Calculated properties

r2SCAN+rVV10 gives anti-PbCl2-type Cs$_2$Se an electron effective mass along c of 0.30 m_e, an electron effective mass m$_e$* along the b direction of 0.30 m_e and an electron effective mass along [100] of 0.33 m_e.
r²SCAN predicts that BaF$_6$HgMg (space group No. 74) has an electron effective mass m$_e$* along the b direction of 0.62 m_e, an electron effective mass along [100] of 0.70 m_e and an electron effective mass along c of 0.77 m_e.
r²SCAN gives SrTaO2N (space group Ama2) an electron effective mass along c of 0.38 m_e, an electron effective mass m$_e$* along the b direction of 0.40 m_e and an electron effective mass along [100] of 1.3 m_e.
r²SCAN predicts that BaCrCuS$_3$ (space group No. 63) has an electron effective mass along c of 0.36 m_e, an electron effective mass along [100] of 2.2 m_e and an electron effective mass m$_e$* along the b direction of 13 m_e.